Crystal  Symmetry  System  Method  Remark  εs
Ba2MgS2Br2  I4/mmm  (100) plane strained biaxially by -1%  DFT (r2SCAN)  -  12.5
Li2ZnSnS4  I-42m  -  DFT (PBEsol)  -  8.2
YLuNb2O8  Cm  -  DFT (PBEsol)  -  57.1
Mg2TaN3  C2/m  -  DFT (r2SCAN)  -  57.5
CaRhO6I  P312  -  DFT (PBEsol)  -  11.0
Zn5S3TeSe  P1  -  DFT (PBEsol)  -  10.1
MgZn3Te4  Pm  -  DFT (PBEsol)  doubtful  10.4
NaRhS2  R-3m  -  DFT (PBEsol)  doubtful  14.9
NaYRuH6  F-43m  -2.4% biaxial strain in the (111) plane, other dimensions held  DFT (PBEsol)  -  11.5
SrGaAlSe4  P4/nbm  -  r2SCAN+D3(BJ)  -  9.2
ordered Cd0.25Zn0.75Se  Pm  fixed MgZn3Se4 cell  DFT (r2SCAN)  -  9.2
Be2Zn3Se4Te  Imm2  -  DFT (r2SCAN)  -  9.1